When ScNbGe2F6 [Amm2] (on the lattice of ScNbSn2F6) is calculated with HSE06, the computed band gap E_g is 0.00 eV.

We ran PET-OMat-S (machine-learned potential) on Co4YCeSi4 [C2/m] (-2% isotropic strain within the (001) plane) and found that its cell volume per atom is 14.5 Å3/atom.

When an isolated sheet of ReMoSe4 (+0.5% equibiaxial in-plane strain) is calculated with LDA, the work function Φ is 4.52 eV.

We ran PBEsol on HfSiC2 [P3m1] (P3m1 order with 25% unlike pairs) and found that its computed band gap E_g is 1.03 eV.